DFT results

compound, space group, case, functional, remark, result
tetragonal Al2 Au4 Sr1, I4/mmm, -, r2SCAN, -, colour parameter L* 85; colour parameter a* 0.00; CIELAB b* 3; CIELAB chroma C* 3
FePd5Pt2, Pbam, -, r2SCAN, -, formation energy per atom -0.14 eV/atom
Na3LuCl6, R-3, -, r2SCAN+rVV10, -, formation energy per atom -2.33 eV/atom
Sn2TeAt2, R-3m, -, r2SCAN+rVV10, -, in-plane electron effective mass m*ab 0.16 m_e; effective mass of electrons along the crystallographic c axis 0.38 m_e
hexagonal Ba2 Ga5 Sn1 Sr3, P-6m2, -, r2SCAN, -, mean Ba Bader volume 30.9 Å^3; mean Sr Bader volume 21.3 Å^3; mean Ga Bader volume 26.6 Å^3; mean Sn Bader volume 59.3 Å^3
C10H40Mn2N10S6Sn2, P-1, -, r2SCAN+rVV10, -, ⟨q_Bader⟩(N) -1.17 e; ⟨q_Bader⟩(H) 0.21 e; ⟨q_Bader⟩(Mn) 1.42 e; ⟨q_Bader⟩(Sn) 1.57 e; ⟨q_Bader⟩(C) 0.34 e; ⟨q_Bader⟩(S) -1.01 e
trigonal Eu1 Se3 Sr2, P-3m1, -, r2SCAN+rVV10, -, N(EF) 0.12 per eV per atom
monoclinic Al2 Ba2 S5, C2/c, -, r2SCAN+rVV10, -, formation energy per atom -1.92 eV/atom
TiIrPdCu, F-43m, 193Ir Mössbauer spectrum, r2SCAN, -, Ir IS vs. Ir metal 0.72 mm/s; nuclear quadrupole splitting of Ir 0.00 mm/s
tetragonal Mg1 Zn1 Zr2, P4mm, -, r2SCAN, -, colour parameter L* 80; colour parameter a* 2; CIELAB b* 1; CIELAB chroma C* 2
monoclinic Co1 Mo2 Ni6, C2/m, -, r2SCAN, -, ⟨q_Bader⟩(Mo) 0.68 e; ⟨q_Bader⟩(Co) -0.12 e; ⟨q_Bader⟩(Ni) -0.21 e
tetragonal As1 Er1 O1 Zn1, P4/nmm, -, r2SCAN, 4f levels left out, dE_g/dP 8.2 meV/GPa; calculated change in band gap per unit volumetric strain -0.70 eV; calculated V(∂Eg^dir/∂V) -0.56 eV; B 85.3 GPa